Relaxed structures from a DFT study of these cases:
- C on Ga's site with added H near the interface of Al2O3 on cation-terminated In0.5Ga0.5As(001)
- C on Ga's site near the interface of Al2O3 on cation-terminated In0.5Ga0.5As(001)

They can include metastable forms and reference structures, such as a clean host or a free molecule. Learned potentials proposed many of the starting structures, and made any amorphous part.

A periodic cell (Al58As48CGa27H3In28O98, charge +1, net moment 1 μB), relaxed in r2SCAN:
263
Lattice="11.849 0 0 0 11.7451 0 0.4268 0.5867 31.418" pbc="T T T"
In 6.544 5.628 0.018
In 0.465 0.123 0.05
Ga 9.109 3.14 0.102
O 7.895 10.611 0.126
Ga 2.668 3.318 0.232
In 11.456 6.601 0.272
In 6.149 0.071 0.452
Ga 8.991 9.285 0.838
Ga 2.915 9.181 0.857
As 4.399 4.743 1.507
As 7.667 1.815 1.658
As 10.275 4.715 1.66
As 7.553 7.473 1.735
As 1.697 1.669 1.817
As 1.567 7.471 1.829
As 10.563 10.789 1.879
As 4.441 10.634 2
In 0.068 3.218 3.108
In 5.941 3.27 3.063
Ga 9.041 0.373 3.219
Ga 3.129 6.084 3.177
Ga 8.901 6.079 3.231
In 6.016 8.962 3.268
In 0.095 9.12 3.3
Ga 3.025 0.352 3.382
As 1.715 4.631 4.618
As 7.66 10.535 4.609
As 4.484 1.799 4.705
As 10.335 1.842 4.714
As 7.544 4.627 4.679
As 4.358 7.59 4.726
As 10.317 7.573 4.662
As 1.704 10.546 4.777
In 6.062 0.241 6.104
Ga 3.064 3.215 6.138
In 0.122 6.124 6.086
Ga 8.977 9.069 6.111
In 11.915 0.307 6.15
Ga 8.949 3.239 6.171
In 5.997 6.123 6.152
Ga 3.038 9.075 6.206
As 7.616 1.725 7.617
As 1.701 1.754 7.615
As 4.401 4.667 7.633
As 10.354 4.704 7.607
As 1.674 7.58 7.63
As 7.608 7.612 7.599
As 10.333 10.531 7.594
As 4.437 10.555 7.603
Ga 3.074 0.278 9.055
Ga 8.989 0.257 9.053
In 6.017 3.198 9.071
In 11.949 3.228 9.07
Ga 3.04 6.12 9.087
Ga 9.002 6.178 9.066
In 5.97 9.034 9.058
In 11.901 9.044 9.067
As 10.367 1.721 10.516
As 7.632 4.695 10.513
As 1.7 10.509 10.482
As 7.585 10.512 10.474
As 4.423 1.743 10.556
As 1.669 4.698 10.582
As 4.411 7.55 10.57
As 10.344 7.602 10.621
In 11.996 0.241 11.945
Ga 8.987 3.213 11.935
In 6.026 0.222 11.954
Ga 3.051 3.226 11.997
In 6.064 6.127 12.041
Ga 2.98 9.004 11.959
Ga 8.879 9.072 11.982
In 11.937 6.116 12.123
As 4.385 10.472 13.339
As 7.715 1.658 13.393
As 1.679 1.757 13.446
As 10.166 10.7 13.379
As 4.486 4.617 13.486
As 10.354 4.559 13.555
As 7.659 7.576 13.566
As 1.596 7.704 13.588
H 10.112 1.382 13.951
C 9.314 0.671 14.181
Ga 3.086 11.98 14.744
Ga 3.144 6.193 14.886
In 5.995 9.133 14.861
In 6.072 3.115 15.02
Ga 9.011 6.012 15.035
In 11.919 3.049 15.132
In 11.621 9.136 15.056
As 9.406 0.448 16.14
As 1.553 10.698 16.2
As 4.551 1.396 16.317
As 1.94 4.553 16.289
As 4.499 7.625 16.447
As 7.465 10.713 16.41
As 7.704 4.491 16.552
As 10.368 7.404 16.648
Ga 2.796 9.05 17.501
Ga 8.832 2.363 17.649
Ga 3.166 2.849 17.629
Ga 8.754 9.049 17.587
In 6.428 6.409 17.803
In 0.619 5.974 17.94
O 1.478 7.893 18.207
H 10.111 2.914 18.347
In 6.05 12.057 18.325
O 7.379 8.113 18.475
O 1.696 2.1 18.601
In 1.264 11.776 18.557
O 7.809 1.405 18.926
O 4.395 3.335 18.94
O 2.796 10.22 19.033
O 8.732 10.155 19.185
O 3.425 6.041 19.503
O 4.307 0.715 19.625
O 0.713 4.719 19.686
O 5.703 10.229 19.723
Al 4.619 4.843 19.79
O 6.115 5.823 19.809
Al 0.973 8.434 19.77
Al 7.21 9.299 19.803
O 11.319 9.31 19.835
Al 1.169 3.025 20.024
O 11.762 11.73 20.093
Al 10.178 10.716 20.162
Al 4.049 10.793 20.191
Al 4.406 2.27 20.595
O 11.903 7.133 20.646
Al 8.045 1.495 20.733
O 11.512 2.561 20.796
O 6.305 2.217 20.895
O 2.351 8.375 20.891
Al 3.174 6.845 20.989
O 9.63 0.556 21.092
O 2.614 2.995 21.057
Al 0.506 5.569 21.22
O 7.21 8.239 21.246
O 8.605 3.143 21.435
O 4.787 4.039 21.38
Al 6.241 6.72 21.373
Al 10.914 8.464 21.474
O 9.553 9.708 21.549
Al 11.468 0.918 21.692
O 3.235 10.65 21.825
Al 10.328 3.334 21.908
Al 6.754 3.709 21.898
O 7.386 11.934 21.9
O 2.166 5.691 21.95
O 4.601 6.959 21.996
O 4.336 1.231 22.185
O 10.973 4.98 22.172
O 1.305 0.971 22.408
Al 3.098 4.114 22.43
O 6.972 5.455 22.369
Al 2.186 9.287 22.442
O 9.852 7.455 22.5
O 0.364 9.152 22.511
Al 6.029 1.105 22.604
Al 8.44 8.62 22.574
Al 9.016 11.475 22.802
Al 2.915 12.131 22.859
O 10.892 11.505 23.081
O 11.047 2.351 23.21
O 6.574 2.715 23.345
Al 10.301 6.063 23.477
O 1.626 3.797 23.594
O 2.886 8.12 23.611
O 4.181 4.779 23.696
Al 1.101 2.105 23.808
Al 3.823 6.585 23.82
O 8.525 10.007 23.753
O 8.863 1.192 23.919
O 7.594 7.709 23.884
Al 11.861 10.3 23.856
Al 7.31 5.999 24.057
O 1.844 10.378 24.072
O 8.987 5.194 24.23
O 6.199 0.476 24.366
O 2.835 1.34 24.375
O 11.775 6.396 24.417
Al 7.366 1.789 24.597
Al 1.203 5.143 24.733
O 5.288 6.815 24.76
Al 10.341 1.677 24.87
Al 2.428 9.001 25.089
O 12.121 1.467 25.221
Al 5.068 4.686 25.246
Al 8.175 8.954 25.158
O 11.046 9.577 25.233
O 6.834 4.798 25.254
O 2.651 5.973 25.252
O 6.361 9.558 25.425
O 9.492 7.584 25.57
Al 8.572 4.146 25.706
Al 11.422 7.797 25.71
O 10.27 3.364 25.756
Al 6.093 11.245 25.849
Al 3.725 1.494 25.902
Al 5.413 8.166 25.921
O 4.659 3.054 25.966
O 7.859 2.529 26.067
O 9.768 0.504 26.249
O 1.266 8.334 26.202
O 3.746 8.774 26.211
O 1.06 4.32 26.303
O 4.59 11.822 26.539
O 8.612 9.71 26.736
Al 10.302 10.521 26.709
Al 0.76 1.064 26.838
O 4.557 5.377 26.914
Al 2.647 5.12 27.026
O 11.171 6.573 27.043
O 2.414 1.508 27.129
Al 11.438 3.678 27.079
Al 9.405 6.655 27.067
O 6.607 7.477 27.09
O 12.114 11.189 27.057
O 6.964 12.064 27.199
O 8.767 5.036 27.255
Al 8.484 1.273 27.354
Al 2.621 8.115 27.595
Al 4.885 3.678 27.737
O 11.564 2.082 27.859
O 1.944 6.47 27.981
Al 5.629 6.338 28.134
Al 7.656 8.831 28.067
O 3.129 3.824 28.211
O 10.849 9.452 28.211
Al 12.135 6.213 28.445
O 4.194 7.579 28.395
Al 5.438 12.12 28.357
O 4.935 2.104 28.465
O 8.848 2.656 28.538
O 6.304 4.617 28.469
O 8.891 7.457 28.484
O 6.09 9.713 28.469
Al 12.229 10.431 28.618
Al 8.048 4.213 28.72
O 11.77 4.503 28.679
O 1.979 9.541 28.682
Al 3.102 1.968 28.763
O 9.254 12.035 28.794
Al 10.551 1.435 29.213
O 3.735 11.914 29.15
Al 5.208 8.57 29.442
Al 10.024 8.475 29.469
O 8.468 9.496 29.546
O 11.459 7.186 29.68
O 11.754 11.79 29.711
O 6.197 7.114 29.752
Al 3.04 10.485 29.762
Al 8.092 11.158 29.782
O 6.544 12.044 29.827
O 1.735 2.144 29.916
Al 0.648 3.546 30.017
O 8.344 4.745 30.434
O 10.902 2.688 30.566
O 4.185 9.385 30.588
H 4.137 3.261 30.68
O 1.496 4.664 31.065
O 10.49 8.814 31.19
O 2.143 10.787 31.244

A periodic cell (Al58As48CGa27H3In28O98), relaxed in r2SCAN:
263
Lattice="11.849 0 0 0 11.7451 0 0.4268 0.5867 31.418" pbc="T T T"
In 6.525 5.624 0.028
In 0.452 0.123 0.056
Ga 9.095 3.132 0.107
O 7.886 10.601 0.118
Ga 2.656 3.306 0.245
In 11.427 6.595 0.268
In 6.135 0.054 0.455
Ga 8.97 9.272 0.845
Ga 2.902 9.174 0.86
As 4.385 4.722 1.525
As 7.654 1.795 1.671
As 10.263 4.699 1.671
As 1.679 1.657 1.829
As 1.55 7.457 1.828
As 7.539 7.458 1.754
As 10.552 10.759 1.891
As 4.432 10.614 2.016
In 0.044 3.191 3.142
In 5.92 3.244 3.093
Ga 9.024 0.332 3.241
Ga 3.102 6.061 3.2
Ga 8.883 6.054 3.256
In 5.999 8.938 3.302
In 0.076 9.086 3.331
Ga 3.003 0.325 3.402
As 4.457 1.767 4.735
As 10.315 1.795 4.736
As 1.694 4.601 4.652
As 7.524 4.599 4.706
As 10.3 7.534 4.699
As 7.644 10.496 4.652
As 4.342 7.555 4.751
As 1.687 10.515 4.805
In 6.033 0.205 6.146
In 0.088 6.072 6.144
In 11.888 0.258 6.2
Ga 3.032 3.173 6.19
Ga 8.914 3.177 6.198
In 5.978 6.093 6.2
Ga 3.027 9.041 6.243
Ga 8.957 9.016 6.174
As 10.321 4.609 7.638
As 1.666 1.707 7.674
As 7.584 1.682 7.666
As 4.394 4.615 7.675
As 1.654 7.546 7.653
As 7.593 7.547 7.674
As 4.424 10.514 7.653
As 10.296 10.496 7.652
Ga 3.046 0.225 9.122
Ga 8.935 0.21 9.141
Ga 8.967 6.037 9.132
Ga 3.022 6.079 9.107
In 5.997 9.039 9.133
In 11.881 8.999 9.112
In 5.993 3.147 9.156
In 11.863 3.122 9.16
As 1.639 10.492 10.538
As 4.416 1.672 10.634
As 1.635 4.631 10.566
As 4.41 7.517 10.567
As 10.327 7.484 10.594
As 7.611 10.466 10.617
As 10.305 1.618 10.662
As 7.638 4.541 10.667
Ga 2.964 8.971 11.941
Ga 2.973 3.157 12.009
In 11.917 6.044 12.116
In 6.063 6.104 12.054
Ga 9.042 8.998 12.058
In 11.842 11.789 12.127
In 6.041 11.938 12.11
Ga 8.971 3.034 12.225
As 4.336 4.695 13.423
As 4.31 10.442 13.359
As 1.577 1.715 13.453
As 1.622 7.618 13.542
As 10.35 4.555 13.634
As 7.645 7.55 13.579
As 10.114 10.514 13.593
As 7.443 1.687 13.813
In 5.982 9.143 14.847
Ga 3.01 11.976 14.753
Ga 3.108 6.214 14.901
In 11.673 8.969 14.931
In 5.808 3.32 15.025
In 11.962 3.121 15.14
Ga 8.957 6.007 15.079
H 9.173 0.565 15.256
C 8.157 0.86 15.534
As 1.5 10.649 16.157
As 4.453 1.453 16.298
As 1.915 4.641 16.345
As 7.382 10.893 16.268
As 4.484 7.655 16.427
As 7.612 4.495 16.558
As 10.339 7.428 16.661
Ga 8.475 2.072 17.174
As 10.879 1.984 17.278
Ga 2.776 9.085 17.463
Ga 8.797 9.238 17.486
Ga 3.146 2.912 17.637
In 6.432 6.495 17.767
In 0.555 6.064 17.997
H 11.1 3.193 18.15
O 1.515 7.909 18.2
O 7.341 8.294 18.279
In 5.933 12.062 18.274
In 0.98 11.936 18.377
O 1.781 2.13 18.679
O 7.76 1.397 18.796
O 4.416 3.37 18.932
O 2.6 10.176 19.079
O 8.722 10.228 19.146
O 3.46 6.074 19.514
O 4.271 0.717 19.625
O 0.751 4.749 19.707
Al 1.119 8.65 19.723
Al 7.173 9.357 19.711
O 5.61 10.213 19.66
Al 4.663 4.884 19.768
O 6.146 5.897 19.776
O 11.339 9.341 19.762
Al 1.212 3.064 20.06
Al 10.195 10.744 20.131
Al 3.938 10.792 20.148
O 11.794 11.716 20.14
Al 8.052 1.516 20.623
Al 4.418 2.301 20.56
O 12.012 7.21 20.596
O 6.327 2.235 20.831
O 11.53 2.58 20.776
O 2.423 8.423 20.932
O 9.631 0.593 21.044
Al 3.215 6.887 20.992
O 2.655 3.043 21.085
Al 0.558 5.646 21.207
O 7.246 8.28 21.152
Al 6.272 6.767 21.349
O 8.627 3.17 21.358
O 4.846 4.08 21.357
Al 10.968 8.488 21.393
O 9.593 9.734 21.506
Al 11.481 0.939 21.67
Al 6.778 3.734 21.837
O 3.223 10.709 21.836
O 7.396 11.951 21.834
Al 10.346 3.371 21.872
O 2.211 5.741 21.971
O 4.644 7 22.006
O 11.012 5.02 22.131
O 4.365 1.297 22.164
O 7.02 5.481 22.316
O 1.31 1.024 22.401
Al 3.134 4.158 22.434
O 9.891 7.482 22.44
Al 6.059 1.133 22.548
Al 8.474 8.65 22.502
O 0.378 9.198 22.474
Al 2.203 9.332 22.467
Al 2.937 0.471 22.816
Al 9.017 11.51 22.75
O 10.89 11.546 23.068
O 11.049 2.402 23.198
O 6.61 2.741 23.289
Al 10.334 6.095 23.43
O 1.643 3.836 23.591
O 2.903 8.161 23.633
O 4.211 4.819 23.69
O 8.528 10.029 23.698
Al 1.103 2.149 23.796
Al 3.836 6.624 23.808
O 7.607 7.726 23.808
Al 11.851 10.321 23.829
O 8.869 1.213 23.887
Al 7.377 6.007 23.997
O 1.817 10.39 24.096
O 9.033 5.205 24.191
O 6.215 0.503 24.326
O 2.849 1.384 24.355
O 11.789 6.429 24.401
Al 7.375 1.821 24.556
Al 1.213 5.173 24.727
Al 10.347 1.695 24.839
O 5.274 6.846 24.785
Al 2.42 9.032 25.106
Al 8.173 8.975 25.104
O 12.126 1.494 25.204
Al 5.092 4.758 25.243
O 6.864 4.843 25.216
O 11.038 9.591 25.21
O 2.662 5.993 25.255
O 6.36 9.577 25.397
O 9.478 7.596 25.54
O 10.274 3.377 25.749
Al 8.589 4.166 25.684
Al 11.421 7.816 25.695
Al 6.102 11.275 25.812
Al 3.74 1.535 25.88
O 4.678 3.099 25.948
Al 5.403 8.2 25.928
O 7.86 2.552 26.033
O 9.771 0.522 26.226
O 1.259 8.349 26.212
O 3.738 8.811 26.233
O 1.059 4.345 26.295
O 4.602 11.854 26.505
O 8.609 9.726 26.696
Al 10.299 10.537 26.684
Al 0.769 1.078 26.816
O 4.565 5.404 26.921
Al 2.652 5.141 27.017
O 11.162 6.594 27.028
Al 9.396 6.677 27.043
O 12.115 11.206 27.043
O 2.422 1.529 27.106
Al 11.443 3.687 27.069
O 6.597 7.507 27.095
O 8.765 5.056 27.237
O 6.97 12.079 27.178
Al 8.487 1.296 27.328
Al 2.618 8.13 27.603
Al 4.891 3.697 27.724
O 11.572 2.09 27.846
O 1.94 6.483 27.98
Al 7.651 8.86 28.036
Al 5.628 6.361 28.14
O 3.134 3.84 28.199
O 10.843 9.468 28.193
Al 5.443 12.129 28.337
O 4.937 2.116 28.442
Al 12.127 6.226 28.43
O 4.189 7.596 28.406
O 8.842 2.677 28.508
O 6.308 4.636 28.464
O 8.884 7.478 28.461
O 6.079 9.737 28.453
Al 12.226 10.443 28.603
Al 3.104 1.982 28.748
Al 8.051 4.232 28.708
O 11.767 4.514 28.67
O 1.974 9.557 28.685
O 9.254 12.057 28.78
O 3.736 11.924 29.13
Al 10.563 1.438 29.2
Al 5.211 8.591 29.441
Al 10.014 8.489 29.451
O 8.464 9.521 29.513
O 11.452 7.198 29.668
O 11.753 11.793 29.705
O 6.195 7.131 29.761
Al 3.04 10.503 29.762
Al 8.095 11.18 29.773
O 6.544 12.06 29.817
O 1.731 2.147 29.899
Al 0.644 3.549 30.008
O 8.341 4.745 30.431
O 10.896 2.689 30.554
O 4.186 9.403 30.588
H 4.12 3.244 30.687
O 1.49 4.657 31.067
O 10.458 8.805 31.18
O 2.144 10.799 31.245

A periodic cell (Al58As48CGa27H3In28O98, charge -2), relaxed in r2SCAN:
263
Lattice="11.849 0 0 0 11.7451 0 0.4268 0.5867 31.418" pbc="T T T"
In 6.545 5.629 0.026
In 0.465 0.123 0.075
Ga 9.107 3.149 0.095
O 7.895 10.616 0.129
Ga 2.68 3.326 0.258
In 11.438 6.618 0.283
In 6.148 0.082 0.461
Ga 2.913 9.187 0.865
Ga 8.984 9.287 0.86
As 4.395 4.759 1.511
As 7.662 1.837 1.649
As 10.268 4.718 1.659
As 7.543 7.483 1.748
As 1.692 1.678 1.826
As 1.558 7.481 1.826
As 10.563 10.784 1.888
As 4.438 10.64 2.003
In 0.055 3.221 3.135
In 5.929 3.283 3.084
Ga 9.03 0.377 3.218
Ga 3.111 6.087 3.191
Ga 8.895 6.086 3.251
In 6.015 8.976 3.3
In 0.096 9.121 3.332
Ga 3.02 0.354 3.402
As 1.704 4.637 4.623
As 7.654 10.563 4.612
As 4.478 1.801 4.718
As 10.324 1.826 4.713
As 7.536 4.633 4.691
As 4.35 7.587 4.724
As 10.316 7.571 4.677
As 1.706 10.549 4.798
In 6.052 0.245 6.148
In 0.11 6.111 6.126
Ga 8.975 9.095 6.123
In 11.909 0.308 6.19
Ga 3.039 3.212 6.162
Ga 8.929 3.209 6.185
In 5.99 6.136 6.186
Ga 3.048 9.071 6.239
As 1.692 1.753 7.641
As 10.349 4.644 7.594
As 4.388 4.659 7.631
As 1.669 7.582 7.638
As 7.597 7.661 7.585
As 4.445 10.543 7.636
As 10.321 10.541 7.619
As 7.6 1.723 7.654
Ga 8.986 6.164 8.984
Ga 3.068 0.268 9.104
Ga 8.968 0.252 9.132
In 5.969 3.184 9.126
In 11.902 3.166 9.144
Ga 3.036 6.112 9.107
In 6.017 9.084 9.146
In 11.91 9.058 9.105
As 7.59 4.772 10.441
As 10.355 7.505 10.519
As 1.677 10.536 10.527
As 4.438 1.678 10.618
As 10.327 1.687 10.623
As 1.666 4.665 10.569
As 4.42 7.555 10.561
As 7.651 10.496 10.603
Ga 8.959 3.368 11.92
Ga 2.986 3.144 12.015
Ga 3.023 9.036 11.966
Ga 9.057 8.961 12.021
In 6.142 0.278 12.133
In 6.051 6.139 12.074
In 11.953 6.118 12.11
In 11.862 11.817 12.123
As 4.412 4.619 13.443
As 4.412 10.473 13.388
As 1.559 1.745 13.472
As 7.62 2.058 13.514
As 10.38 4.614 13.546
H 9.921 1.298 13.624
As 1.699 7.636 13.555
As 7.616 7.595 13.584
As 10.138 10.452 13.555
C 9.203 1.615 14.373
Ga 3.023 11.982 14.725
Ga 3.115 6.126 14.89
In 11.67 8.917 14.928
Ga 8.975 6.027 15.003
In 6.027 9.199 15.018
In 5.902 3.249 15.094
In 11.71 2.955 15.218
As 9.829 1.171 16.091
As 1.5 10.622 16.155
As 7.624 10.875 16.243
As 4.49 1.391 16.31
As 1.856 4.499 16.262
As 4.449 7.595 16.425
As 7.64 4.556 16.558
As 10.331 7.392 16.654
Ga 2.77 9.03 17.474
Ga 8.718 9.146 17.5
Ga 3.134 2.857 17.605
Ga 8.853 2.618 17.801
In 6.406 6.472 17.772
In 0.525 5.963 17.869
O 1.476 7.851 18.213
In 6.136 11.997 18.193
O 7.397 8.147 18.44
In 1.242 11.755 18.482
O 1.694 2.07 18.62
H 9.831 3.341 18.78
O 7.819 1.455 18.926
O 4.38 3.335 18.938
O 2.767 10.207 19.031
O 8.721 10.172 19.192
O 3.449 6.046 19.513
O 4.37 0.697 19.61
O 0.728 4.716 19.684
Al 4.641 4.847 19.764
O 6.13 5.836 19.804
Al 0.982 8.424 19.757
Al 7.209 9.293 19.777
O 11.324 9.301 19.848
O 5.679 10.154 19.755
Al 1.178 3.025 20.013
Al 10.173 10.71 20.136
Al 4.056 10.787 20.149
O 11.755 11.721 20.063
Al 4.424 2.261 20.543
Al 8.049 1.505 20.709
O 11.918 7.141 20.682
O 11.53 2.551 20.811
O 6.314 2.23 20.912
O 2.354 8.375 20.9
Al 3.191 6.854 20.982
O 9.64 0.563 21.097
O 2.62 2.993 21.058
Al 0.53 5.567 21.202
O 7.24 8.232 21.238
O 4.8 4.054 21.369
Al 6.25 6.728 21.353
O 8.609 3.147 21.464
Al 10.93 8.474 21.474
Al 11.478 0.895 21.646
O 9.57 9.728 21.564
O 3.233 10.667 21.818
Al 10.339 3.331 21.9
Al 6.758 3.722 21.892
O 7.398 11.951 21.903
O 2.188 5.699 21.96
O 4.615 6.976 22.005
O 4.342 1.262 22.175
O 10.992 4.979 22.163
O 1.299 0.97 22.402
Al 3.125 4.115 22.405
O 6.983 5.469 22.367
Al 2.195 9.301 22.433
O 9.863 7.467 22.51
O 0.371 9.166 22.524
Al 6.037 1.134 22.572
Al 8.448 8.631 22.563
Al 9.027 11.482 22.78
Al 2.926 12.16 22.824
O 10.903 11.527 23.09
O 11.053 2.388 23.236
O 6.575 2.738 23.352
Al 10.321 6.06 23.454
O 1.643 3.799 23.592
O 2.892 8.132 23.612
O 4.191 4.788 23.69
Al 1.087 2.114 23.788
Al 3.832 6.594 23.789
O 8.527 10.019 23.752
O 8.873 1.191 23.922
O 7.6 7.72 23.888
Al 11.869 10.314 23.856
Al 7.336 6.007 24.043
O 1.842 10.381 24.092
O 9.007 5.206 24.231
O 6.199 0.492 24.356
O 2.84 1.343 24.361
O 11.78 6.397 24.419
Al 7.374 1.797 24.578
Al 1.215 5.142 24.719
O 5.277 6.827 24.764
Al 10.351 1.684 24.86
Al 2.427 9.004 25.086
Al 8.178 8.966 25.15
O 12.131 1.475 25.219
Al 5.075 4.713 25.237
O 11.051 9.587 25.235
O 6.844 4.824 25.252
O 2.656 5.976 25.251
O 6.36 9.571 25.423
O 9.496 7.601 25.577
Al 8.578 4.155 25.702
Al 11.423 7.799 25.704
O 10.271 3.369 25.77
Al 6.099 11.264 25.835
Al 3.732 1.507 25.882
Al 5.411 8.178 25.914
O 4.662 3.073 25.958
O 7.86 2.538 26.051
O 1.268 8.335 26.205
O 3.744 8.784 26.216
O 9.778 0.512 26.254
O 1.063 4.327 26.297
O 4.6 11.839 26.531
O 8.612 9.725 26.729
Al 10.307 10.528 26.702
Al 0.774 1.069 26.83
O 4.559 5.391 26.913
Al 2.649 5.13 27.015
O 11.172 6.58 27.046
O 2.426 1.517 27.119
Al 11.448 3.679 27.08
Al 9.407 6.668 27.066
O 6.603 7.492 27.088
O 12.126 11.195 27.058
O 8.762 5.054 27.248
O 6.973 12.072 27.194
Al 8.491 1.29 27.349
Al 2.622 8.119 27.593
Al 4.887 3.688 27.728
O 11.575 2.081 27.856
O 1.944 6.474 27.98
Al 5.629 6.351 28.134
Al 7.65 8.849 28.058
O 3.132 3.833 28.202
O 10.849 9.463 28.208
Al 12.136 6.218 28.45
O 4.191 7.586 28.4
Al 5.446 12.127 28.351
O 4.941 2.113 28.456
O 8.827 2.673 28.517
O 6.302 4.629 28.464
O 8.888 7.474 28.479
O 6.08 9.723 28.459
Al 12.236 10.433 28.617
Al 8.046 4.228 28.712
O 11.778 4.505 28.678
O 1.985 9.546 28.681
Al 3.108 1.976 28.759
O 9.263 12.057 28.803
O 3.743 11.919 29.14
Al 10.586 1.421 29.219
Al 5.21 8.578 29.442
Al 10.018 8.489 29.467
O 8.464 9.518 29.53
O 6.202 7.127 29.748
O 11.458 7.198 29.678
O 11.768 11.784 29.714
Al 3.047 10.495 29.763
Al 8.101 11.178 29.79
O 6.547 12.052 29.823
O 1.734 2.138 29.899
Al 0.66 3.545 30.019
O 8.364 4.761 30.411
O 10.912 2.685 30.556
O 4.189 9.393 30.587
H 4.121 3.246 30.685
O 1.512 4.663 31.056
O 10.474 8.825 31.183
O 2.148 10.796 31.238
